DFT results

hybrid DFT (HSE06) run on Nb10AgAu in C2/m, No. 12 finished: formation enthalpy = 0.05 eV per atom
hybrid DFT (HSE06) run on ZrGa7 in Fm-3m, No. 225 finished: formation enthalpy = -0.17 eV per atom